Calculated properties

When Ge2 Si1 Y6 Zn3 in C2/m is calculated with r2SCAN+D3(BJ), the density of states within about 0.4 eV of the Fermi level is 0.467 states/eV per atom and the energy of mixing from Y2ZnSi and Y2ZnGe in the P4/mmm structure is 0.056 meV/atom.